compound & space group & case & experimental value & method & remark & result \\
\hline
antiperovskite ZnCNi$_3$ & - & - & - & DFT (PBE) & - & density of states within about 0.2 eV of the Fermi level 0.826 states/eV per atom \\
Ti$_2$HfCN$_2$ & I4/mmm & under uniaxial strain of -4.5% in the [001] direction, other dimensions fixed & - & DFT (r2SCAN) & - & calculated band gap 0.00 eV \\
LiTl & Fd-3m & constrained to the LiCd lattice & - & DFT (r2SCAN) & - & density of states within about 0.2 eV of the Fermi level 0.116 states/eV per atom; elastic constant C11 64.29 GPa; elastic constant C12 65.73 GPa; elastic constant C44 29.42 GPa \\
Sn$_2$Si$_3$Ge$_5$ & R3m & under uniaxial strain of -4.5% in the [1-100] direction, other dimensions fixed & - & RPBE & - & density of states within about 0.2 eV of the Fermi level 0.074 states/eV per atom \\
delafossite ScCuO2 & R-3m & at 1.5 GPa & - & mBJ & - & electron effective mass 0.83 m_e \\
ScGaO$_3$ & R-3 & - & - & MACE-MPA-0 (machine-learned potential) & - & volume 11.0 Å³/atom \\
HfGeTa$_2$O$_8$ & Pmm2 & - & - & rVV10 & - & hole mass (harmonic mean over directions) 1.758 m_e \\
NiPd & P-6m2 & - & - & EAM (force field) & - & shear modulus (Hill average) 45.72 GPa; Young's modulus (Hill average) 124.7 GPa; elastic constant C11 228.4 GPa; elastic constant C12 136.7 GPa; elastic constant C13 98.55 GPa; elastic constant C33 245.5 GPa \\
vaterite CaCO$_3$ (Ama2 model) & - & - & - & SCAN & doubtful & hole mass (harmonic mean over directions) 2.923 m_e \\
Ni$_9$Al$_3$C & P4/mmm & pressurized to 6 GPa & - & DFT (PBE) & - & density of states within about 0.4 eV of the Fermi level 0.617 states/eV per atom \\
GaAl$_{11}$ & Amm2 & - & - & DFT (PBEsol) & - & volume 16.3 Å³/atom \\
Pb2Mn2Si2O9 & C2221 & - & - & PBE+U & - & magnetic moment 0.53 μB/atom \\
Bi2Sb2Se3Te3 & R3m & +2% uniaxial strain along [1-100] & - & PBE+D3(BJ) & - & mean transverse strain -0.660 % \\
Ta$_6$CN$_2$ & C2/m & -2.4% (001) biaxial strain & - & DFT (PBEsol) & - & calculated band gap 0.00 eV \\
rocksalt SnTe & Fm-3m & +2% (110) biaxial strain & unstrained SnTe (rock salt, Fm-3m): zone-centre TO phonon = 3.2 meV (4 K) & DFT (PBEsol) & without LO-TO splitting & highest zone-center phonon 33 cm-1 \\
CoGe & Pnma & - & CoGe (Ni3Sn4 type, C2/m): density = 8.24 g/cm³ (pycnometric) & DFT (PBEsol) & - & density 8.611 g/cm³; mean distance to the nearest neighbour 2.316 Å; lattice constant a 5.363 Å; lattice constant b 3.134 Å; lattice constant c 6.038 Å; mean distance from the Co site to its 10 nearest neighbours 2.551 Å \\